First-principles data

Formula; Space group; Functional; G_H [GPa]; VRH Young's modulus [GPa]; C11 [GPa]; C12 [GPa]; C13 [GPa]; C33 [GPa]
Al3CuIr2Ru2; I-4m2, #119; PET-MAD-S 1.6 (machine-learned potential); 108.8; 279.5; 375.4; 113.6; 161.7; 319.2